Computed values

MACE-MPA-0 (machine-learned potential) run on tetragonal Sr3BeN2O (P4/mmm, No. 123), (110) surface, 10.6 Å film finished: γ_surf = 0.54 J/m2
SG4 run on orthorhombic Mg2Cd3S3Se2 (Imm2, No. 44), (100) surface, 4.2 Å film (remark: doubtful: it includes the strain energy of another functional's geometry) finished: γ_surf = 0.35 J/m2
HSEsol run on tetragonal YbCuAs2 (P4/nmm, No. 129), (100) surface, 3.9 Å film (remark: doubtful: it includes the strain energy of another functional's geometry) finished: γ_surf = 0.81 J/m2
BEEF-vdW run on rhombohedral Cd2Zn3S2Se3 (R3m, No. 160), (11-20) surface, 8.0 Å film (remark: doubtful: it includes the strain energy of another functional's geometry) finished: γ_surf = 0.32 J/m2
r²SCAN run on Zr5Cu2Al (I4/mmm), (100) surface, 10.7 Å film finished: γ_surf = 1.70 J/m2
r2SCAN+rVV10 run on tetragonal Pd4NiIn5 (P4/mmm, No. 123), (110) surface, 6.8 Å film finished: γ_surf = 1.18 J/m2
PBEsol+SOC run on cubic TlAt (Fm-3m, No. 225), (001) surface, 10.5 Å film finished: γ_surf = 0.10 J/m2
LDA run on monoclinic KBiO2 (C2/c, No. 15), (100) surface, 15.9 Å film (remark: doubtful: it includes the strain energy of another functional's geometry) finished: γ_surf = 0.51 J/m2
PET-OMat-S (machine-learned potential) run on trigonal Rb2LiRhH6 (P-3m1, No. 164), (11-20) surface, 5.9 Å film finished: γ_surf = 0.26 J/m2
SevenNet-l3i5 (machine-learned potential) run on cubic YScPd2 (Fm-3m, No. 225), (110) surface, 9.5 Å film finished: γ_surf = 0.66 J/m2
SevenNet-l3i5+D3(BJ) (machine-learned potential) run on rhombohedral CaZnSbH (R3m, No. 160), (11-20) surface, 4.3 Å film finished: γ_surf = 0.65 J/m2
r²SCAN run on GaAlN2 (Pna21), (010) surface, 12.6 Å film finished: γ_surf = 2.26 J/m2